Crystal  Case  Functional  Remark  Result
amorphous Ga-Zn oxide (Ga:Zn = 5:1)  O atom (bonded to 3 Ga at 1.86 to 1.92 Å) (the higher in coupling of 2 such), defect-free, quenched sample 3  r2SCAN with semicore states  such values missed their lab check; a learned potential made the glass  ¹⁷O quadrupolar coupling constant C_Q 5.28 MHz
amorphous oxide with a metal composition of In:Ga:Zn = 4:2:3  O atom (bonded to 2 In, 1 Ga and 1 Zn; 3.85 Å from the defect) at an O vacancy holding one H (charge -1; as H on metal; the missing O was bonded to 2 In and 1 Ga; nearest metals In at 1.8 Å, In at 1.8 Å, Ga at 2.1 Å, In at 3.1 Å and Ga at 3.2 Å)  r2SCAN meta-GGA  such values missed their lab check; a learned potential made the glass; it may ionize in a larger cell; metals trap two of the electrons, and in HSE06 such forms are almost never as stable as charge +1  ¹⁷O quadrupolar coupling constant C_Q 2.43 MHz; quadrupole asymmetry parameter η 0.20
a-InZnO (In:Zn = 1:1)  O atom (bonded to 3 In and 1 Zn; 3.71 Å from the defect) at interstitial H (charge +1; as a hydroxyl; nearest metals Zn at 2.2 Å, In at 2.6 Å, In at 2.7 Å, In at 2.7 Å and In at 2.9 Å)  r2SCAN meta-GGA  such values missed their lab check; a learned potential made the glass  ¹⁷O quadrupolar coupling constant C_Q -2.15 MHz; quadrupole asymmetry parameter η 0.47
amorphous oxide with a metal composition of In:Ga:Zn = 3:2:1  O atom (bonded to 2 In and 1 Ga at 1.85 to 2.19 Å), defect-free, quenched sample 5  LAK on r2SCAN geometries  such values missed their lab check; a learned potential made the glass  ¹⁷O quadrupolar coupling constant C_Q 2.56 MHz
a-InGaO (In:Ga = 2:1)  O atom (neighbours Ga at 2.11 Å (which has 6 O), In at 2.12 Å (5 O), In at 2.18 Å (5 O), In at 2.31 Å (4 O); 3.44 Å from the defect) at an O vacancy holding one H (charge -1; as H on metal; the missing O was bonded to 2 In and 1 Ga; nearest metals In at 1.6 Å, Ga at 1.8 Å, In at 2.2 Å, In at 3.5 Å and In at 3.5 Å)  HSE06 on r2SCAN geometries  such values missed their lab check; a learned potential made the glass; it may ionize in a larger cell; metals trap two of the electrons, and in HSE06 such forms are almost never as stable as charge +1  ¹⁷O quadrupolar coupling constant C_Q -2.58 MHz; quadrupole asymmetry parameter η 0.86
amorphous oxide with a metal composition of In:Ga:Zn = 2:1:3  O atom (bonded to 1 Ga and 3 Zn; 3.15 Å from the defect) at interstitial H (charge +1; as a hydroxyl; nearest metals In at 2.7 Å, In at 2.8 Å, Zn at 2.8 Å, Zn at 2.8 Å and Ga at 3.1 Å)  HSE06 on r2SCAN geometries  such values missed their lab check; a learned potential made the glass; includes a lasting rearrangement of the glass  ¹⁷O quadrupolar coupling constant C_Q 3.65 MHz
non-crystalline Ga₂O₃  O atom (bonded to 4 Ga at 1.86 to 2.25 Å), defect-free, quenched sample 7  LAK on r2SCAN geometries  such values missed their lab check; a learned potential made the glass  ¹⁷O quadrupolar coupling constant C_Q -4.01 MHz
low-density amorphous InGaZnO₄ (5.53 g/cm³)  O atom (bonded to 1 In, 1 Ga and 1 Zn; 2.93 Å from the defect) at an O vacancy with one H 4.3 Å away (charge +1; as H on metal; the missing O was bonded to 3 Ga and 1 Zn; the metals nearest to the vacant site are Ga at 2.1 Å, Zn at 2.2 Å, Ga at 2.4 Å, Ga at 2.5 Å and Ga at 3.1 Å)  r2SCAN meta-GGA  such values missed their lab check; a learned potential made the glass; the structure isn't a minimum in HSE06  ¹⁷O quadrupolar coupling constant C_Q 5.65 MHz; quadrupole asymmetry parameter η 0.25
amorphous In-Ga-Zn oxide (In:Ga:Zn = 5:1:6)  O atom (bonded to 2 In and 1 Zn; to 3 In and 1 Zn without the defect; 2.70 Å from the defect) at an O vacancy (charge +2; the missing O was bonded to 2 In and 2 Zn; nearest metals Zn at 2.1 Å, In at 2.2 Å, In at 2.3 Å, Zn at 2.4 Å and Zn at 3.2 Å)  LAK on r2SCAN geometries  such values missed their lab check; a learned potential made the glass  ¹⁷O quadrupolar coupling constant C_Q 4.04 MHz
a-InGaO (In:Ga = 3:1)  O atom (bonded to 4 In at 2.17 to 2.31 Å), defect-free, quenched sample 6  r2SCAN with semicore states  such values missed their lab check; a learned potential made the glass  ¹⁷O quadrupolar coupling constant C_Q -1.73 MHz
a-InZnO (In:Zn = 1:3)  O atom (bonded to 3 In; to 3 In and 1 Zn without the defect; 3.76 Å from the defect) at an O vacancy holding two H (charge +2; as one H on metal and a hydroxyl; the missing O was bonded to 1 In and 3 Zn; nearest metals In at 1.9 Å, Zn at 2.2 Å, Zn at 2.2 Å, Zn at 2.3 Å and In at 3.3 Å)  LAK on r2SCAN geometries  such values missed their lab check; a learned potential made the glass  ¹⁷O quadrupolar coupling constant C_Q 5.41 MHz
amorphous oxide with a metal composition of In:Ga:Zn = 2:3:1  O atom (bonded to 1 In and 2 Ga; 2.65 Å from the defect) at interstitial H (charge -1; as H on metal; nearest metals Ga at 1.5 Å, Ga at 2.4 Å, Ga at 2.8 Å, Ga at 3.1 Å and Ga at 3.3 Å)  LAK on r2SCAN geometries  such values missed their lab check; a learned potential made the glass; usually not the lowest form at this charge; includes a lasting rearrangement of the glass  ¹⁷O quadrupolar coupling constant C_Q 4.50 MHz
amorphous In-Ga-Zn oxide (In:Ga:Zn = 4:1:1)  O atom (bonded to 3 In and 1 Zn; to 2 In and 1 Zn without the defect; 3.60 Å from the defect) at an O vacancy holding two H (charge +2; as one H on metal and a hydroxyl; the missing O was bonded to 4 In; nearest metals In at 2.1 Å, In at 2.3 Å, In at 2.5 Å, In at 2.6 Å and Ga at 3.3 Å)  HSE06 on r2SCAN geometries  such values missed their lab check; a learned potential made the glass  ¹⁷O quadrupolar coupling constant C_Q 3.80 MHz
a-InZnO (In:Zn = 1:2)  O atom (bonded to 4 Zn; 3.18 Å from the defect) at an O vacancy (charge +2; the missing O was bonded to 2 In and 2 Zn; nearest metals Zn at 2.1 Å, Zn at 2.3 Å, In at 2.4 Å, In at 2.4 Å and Zn at 2.8 Å)  LAK on r2SCAN geometries  such values missed their lab check; a learned potential made the glass; includes a lasting rearrangement of the glass  ¹⁷O quadrupolar coupling constant C_Q 2.06 MHz
a-InGaO (In:Ga = 1:5)  O atom (bonded to 1 In and 3 Ga; 2.67 Å from the defect) at an O vacancy with one H 3.2 Å away (charge -1; as H on metal; the missing O was bonded to 3 Ga; the metals nearest to the vacant site are Ga at 1.6 Å, In at 1.8 Å, Ga at 2.1 Å, Ga at 3.1 Å and Ga at 3.4 Å)  HSE06 on r2SCAN geometries  such values missed their lab check; a learned potential made the glass; metals trap two of the electrons, and in HSE06 such forms are almost never as stable as charge +1  ¹⁷O quadrupolar coupling constant C_Q 2.32 MHz
amorphous In-Ga-Zn oxide (In:Ga:Zn = 3:1:1)  O atom (bonded to 1 In, 1 Ga and 2 Zn; 3.01 Å from the defect) at an O vacancy holding one H (charge +1; as H on metal; the missing O was bonded to 3 In; nearest metals In at 2.0 Å, In at 2.1 Å, In at 2.3 Å, Zn at 2.8 Å and Ga at 3.3 Å)  r2SCAN meta-GGA  such values missed their lab check; a learned potential made the glass; includes a lasting rearrangement of the glass  ¹⁷O quadrupolar coupling constant C_Q -2.19 MHz; quadrupole asymmetry parameter η 0.48
amorphous oxide with a metal composition of In:Ga:Zn = 2:1:1  O atom (bonded to 1 In and 2 Ga; 2.57 Å from the defect) at interstitial H (charge -1; as a hydroxyl; nearest metals Ga at 2.2 Å, Zn at 2.3 Å, In at 2.4 Å, In at 3.0 Å and In at 3.0 Å)  r2SCAN meta-GGA  such values missed their lab check; a learned potential made the glass; it may ionize in a larger cell; metals trap two of the electrons, and in HSE06 such forms are almost never as stable as charge +1  ¹⁷O quadrupolar coupling constant C_Q 5.54 MHz; quadrupole asymmetry parameter η 0.43
non-crystalline In₂O₃  O atom (bonded to 4 In at 2.14 to 2.20 Å), defect-free, quenched sample 5  LAK on r2SCAN geometries  such values missed their lab check; a learned potential made the glass  ¹⁷O quadrupolar coupling constant C_Q -1.51 MHz
amorphous In-Ga-Zn oxide (In:Ga:Zn = 1:2:1)  O atom (bonded to 2 Ga and 2 Zn; 3.03 Å from the defect) at an O vacancy holding one H (charge +1; as H on metal; the missing O was bonded to 2 Ga and 1 Zn; nearest metals Ga at 1.6 Å, Zn at 2.6 Å, Ga at 2.7 Å, Ga at 2.9 Å and Ga at 3.1 Å)  HSE06 on r2SCAN geometries  such values missed their lab check; a learned potential made the glass  ¹⁷O quadrupolar coupling constant C_Q 3.96 MHz
a-InZnO (In:Zn = 2:1)  O atom (bonded to 2 In and 1 Zn; to 2 In and 2 Zn without the defect; 3.00 Å from the defect) at interstitial H (charge -1; as H on metal; nearest metals Zn at 1.7 Å, In at 1.9 Å, Zn at 2.8 Å, Zn at 3.0 Å and Zn at 3.4 Å)  HSE06 on r2SCAN geometries  such values missed their lab check; a learned potential made the glass; usually not the lowest form at this charge; includes a lasting rearrangement of the glass  ¹⁷O quadrupolar coupling constant C_Q 2.89 MHz
a-InGaO (In:Ga = 1:2)  O atom (bonded to 2 In and 2 Ga; 3.03 Å from the defect) at interstitial H (charge -1; as H on metal; nearest metals Ga at 1.6 Å, In at 2.1 Å, Ga at 2.8 Å, Ga at 2.8 Å and Ga at 2.8 Å)  r2SCAN meta-GGA  such values missed their lab check; a learned potential made the glass; usually not the lowest form at this charge  ¹⁷O quadrupolar coupling constant C_Q -1.36 MHz; quadrupole asymmetry parameter η 0.44
amorphous Ga-Zn oxide (Ga:Zn = 2:1)  O atom (bonded to 1 Ga and 2 Zn at 1.80 to 1.93 Å), defect-free, quenched sample 3  r2SCAN with semicore states  such values missed their lab check; a learned potential made the glass  ¹⁷O quadrupolar coupling constant C_Q 5.54 MHz
amorphous In-Ga-Zn oxide (In:Ga:Zn = 2:1:2)  O atom (bonded to 1 In, 1 Ga and 2 Zn at 1.98 to 2.19 Å), defect-free, quenched sample 5  r2SCAN with semicore states  such values missed their lab check; a learned potential made the glass  ¹⁷O quadrupolar coupling constant C_Q 2.38 MHz
amorphous oxide with a metal composition of In:Ga:Zn = 1:4:1  O atom (bonded to 1 In and 2 Ga; to 1 In and 3 Ga without the defect; 2.04 Å from the defect) at an O vacancy holding two H (charge +2; as one H on metal and a hydroxyl; the missing O was bonded to 1 In, 1 Ga and 2 Zn; nearest metals Zn at 1.9 Å, Zn at 2.0 Å, Ga at 2.2 Å, In at 2.4 Å and Ga at 3.5 Å)  HSE06 on r2SCAN geometries  such values missed their lab check; a learned potential made the glass; the structure isn't a minimum in HSE06  ¹⁷O quadrupolar coupling constant C_Q 5.62 MHz
a-GaZnO (Ga:Zn = 1:2)  O atom (bonded to 1 Ga and 3 Zn; 2.75 Å from the defect) at an O vacancy holding two H (charge 0; as two H on metals; the missing O was bonded to 2 Ga and 1 Zn; nearest metals Zn at 1.7 Å, Ga at 2.3 Å, Ga at 2.3 Å, Zn at 3.4 Å and Ga at 3.4 Å)  r2SCAN meta-GGA  such values missed their lab check; a learned potential made the glass  ¹⁷O quadrupolar coupling constant C_Q 3.14 MHz; quadrupole asymmetry parameter η 0.82
a-InZnO (In:Zn = 5:1)  O atom (bonded to 3 In and 1 Zn; 2.82 Å from the defect) at an O vacancy with one H 4.1 Å away (charge +1; as H on metal; the missing O was bonded to 4 In; the metals nearest to the vacant site are In at 2.2 Å, In at 2.3 Å, In at 2.5 Å, In at 2.7 Å and Zn at 2.9 Å)  HSE06 on r2SCAN geometries  such values missed their lab check; a learned potential made the glass; the sign means little, as η is near 1  ¹⁷O quadrupolar coupling constant C_Q -2.04 MHz
amorphous oxide with a metal composition of In:Ga:Zn = 3:1:2  O atom (bonded to 2 In and 2 Zn; 2.97 Å from the defect) at an O vacancy holding one H (charge -1; as H on metal; the missing O was bonded to 3 In and 1 Ga; nearest metals In at 2.0 Å, Ga at 2.1 Å, In at 2.2 Å, In at 2.2 Å and Zn at 3.3 Å)  r2SCAN meta-GGA  such values missed their lab check; a learned potential made the glass; it may ionize in a larger cell; metals trap two of the electrons, and in HSE06 such forms are almost never as stable as charge +1  ¹⁷O quadrupolar coupling constant C_Q 2.40 MHz; quadrupole asymmetry parameter η 0.73
amorphous oxide with a metal composition of In:Ga:Zn = 10:1:1  O atom (bonded to 2 In and 1 Ga; 3.32 Å from the defect) at an O vacancy (charge +2; the missing O was bonded to 2 In and 1 Zn; nearest metals Zn at 1.9 Å, In at 2.2 Å, In at 2.3 Å, In at 3.2 Å and In at 3.5 Å)  LAK on r2SCAN geometries  such values missed their lab check; a learned potential made the glass  ¹⁷O quadrupolar coupling constant C_Q 3.85 MHz
amorphous oxide with a metal composition of In:Ga:Zn = 1:3:6  O atom (bonded to 2 Ga and 2 Zn; to 2 Ga and 1 Zn without the defect; 2.85 Å from the defect) at interstitial H (charge -1; as H on metal; nearest metals Zn at 1.6 Å, Zn at 1.9 Å, Zn at 2.7 Å, Ga at 2.9 Å and Zn at 3.3 Å)  r2SCAN meta-GGA  such values missed their lab check; a learned potential made the glass; usually not the lowest form at this charge; includes a lasting rearrangement of the glass; the sign means little, as η is near 1  ¹⁷O quadrupolar coupling constant C_Q 2.81 MHz; quadrupole asymmetry parameter η 0.99
amorphous oxide with a metal composition of In:Ga:Zn = 1:1:2  O atom (bonded to 2 In and 2 Ga; 3.94 Å from the defect) at an O vacancy with one H 2.1 Å away (charge -1; as H on metal; the missing O was bonded to 1 Ga and 3 Zn; the metals nearest to the vacant site are Ga at 1.5 Å, Zn at 1.7 Å, Zn at 1.8 Å, Zn at 2.0 Å and Zn at 3.3 Å)  HSE06 on r2SCAN geometries  such values missed their lab check; a learned potential made the glass; it may ionize in a larger cell; metals trap two of the electrons, and in HSE06 such forms are almost never as stable as charge +1; the sign means little, as η is near 1  ¹⁷O quadrupolar coupling constant C_Q -3.02 MHz
amorphous In-Ga-Zn oxide (In:Ga:Zn = 1:3:2)  O atom (bonded to 1 In, 1 Ga and 2 Zn; 3.07 Å from the defect) at an O vacancy holding one H (charge +1; as H on metal; the missing O was bonded to 2 In and 1 Ga; nearest metals In at 1.9 Å, In at 2.1 Å, Ga at 2.8 Å, Zn at 3.3 Å and Ga at 3.4 Å)  HSE06 on r2SCAN geometries  such values missed their lab check; a learned potential made the glass; the sign means little, as η is near 1  ¹⁷O quadrupolar coupling constant C_Q 3.18 MHz
a-GaZnO (Ga:Zn = 1:5)  O atom (bonded to 1 Ga and 3 Zn; to 1 Ga and 2 Zn without the defect; 3.03 Å from the defect) at an O vacancy with one H 2.5 Å away (charge -1; as H on metal; the missing O was bonded to 1 Ga and 3 Zn; the metals nearest to the vacant site are Ga at 1.6 Å, Zn at 1.6 Å, Zn at 1.7 Å, Zn at 2.5 Å and Ga at 3.2 Å)  HSE06 on r2SCAN geometries  such values missed their lab check; a learned potential made the glass; metals trap two of the electrons, and in HSE06 such forms are almost never as stable as charge +1  ¹⁷O quadrupolar coupling constant C_Q 3.27 MHz